First-principles data

1. ordered Hf0.75Zr0.25S2 (space group P-4m2): SevenNet-0 (machine-learned potential) volume per atom 20 Å3/atom
2. Ga6 In6 S2 Se9 Te1 (space group P31m), +2.4% biaxial strain parallel to (0001): GLLB-SC computed minimum direct band gap 0.612 eV